Simulation summary

r2SCAN meta-GGA run on Ni3PtAl4 (P4/mmm) finished: phonon-limited resistivity at 300 K along the best direction in r2SCAN = 10.51 μΩ cm
HSE06 hybrid DFT run on Ca3Ge2O7 (Cmc21, no. 36) finished: calculated least direct gap = 4.66 eV, calculated band gap with spin-orbit coupling = 4.53 eV
r2SCAN meta-GGA run on ThSiO4 (I41/amd) finished: lattice thermal conductivity in r2SCAN at 300 K in the best direction = 17.77 W/(m K)
AMSET without the carriers' screening of phonons (r²SCAN's bands fitted to HSE06's, with spin-orbit coupling) run on Bi2CdO2Se2 (P-4m2), temperature: 900, bands: hse06, carriers: electrons, doping: 19 finished: Seebeck coefficient with 10¹⁹ electrons per cm³ at 900 K by AMSET = -345 μV/K, peak power factor with electrons at 900 K by AMSET = 9.3 μW/(cm K²), peak power factor with electrons at 900 K by AMSET along the best axis = 12.1 μW/(cm K²), ratio of the best axis's peak power factor with electrons at 900 K by AMSET to the worst axis's at that doping = 3.0, peak figure of merit with electrons at 900 K for an assumed lattice = 0.52
r²SCAN, initial state alone run on Ga3PSe3 (Pmn21, no. 31), element: Se finished: mean initial-state estimate of the Se 3d5/2 binding energy = 53.52 eV, range of the initial-state estimates of Se 3d5/2 over the sites = 0.98 eV
r²SCAN+rVV10 run on Bi2MgTe4 (R-3m, no. 166) finished: volume = 33 Å³ per atom
r2SCAN meta-GGA run on Ca2BiF (P21/c, no. 14) finished: volume = 26 Å³ per atom
r2SCAN meta-GGA run on MnFe4B2P (I4/mcm, no. 140) finished: ratio of the second-greatest to the greatest of the three principal plasma energies = 1, share of sunlight that a flat surface absorbs = 43 %, transmittance of daylight through a film 200 nm thick = 0.00 %, plasmonic quality −ε1/ε2 at 555 nm = 0.05, reflectance at 555 nm = 53 %, contrast of the reflectance between polarisations at 555 nm = 2 points
HSE06 hybrid DFT run on Bi4O4Se3 (Cm, no. 8) finished: calculated band gap = 1.2 eV
r2SCAN meta-GGA run on perovskite Mn2CrSbO6 finished: shear modulus = 92 GPa, Young's modulus = 237 GPa
r2SCAN meta-GGA run on Nb2Co3Ge (P63/mmc, no. 194) finished: spin polarisation of the current, negative for the minority spin = 14 %, lowest plasma frequency of any direction = 2.44 eV, highest plasma frequency of any direction = 4.05 eV, resistivity times mean free path = 15.8 10⁻¹⁶ Ω m², resistivity times mean free path, along the best axis = 9.3 10⁻¹⁶ Ω m², resistivity times mean free path, along the worst axis = 24.3 10⁻¹⁶ Ω m²
HSE06 hybrid DFT run on KCaBiCl6 (P-31c, no. 163) finished: calculated band gap = 5.2 eV